{"compound": "zinc-blende AlP", "space_group": "F-43m", "system": "vanadium (V, which isn't a vacancy) on Al's site", "method": "HSE06 hybrid DFT", "remark": "this method missed its lab check", "lowest stable charge [e]": -1}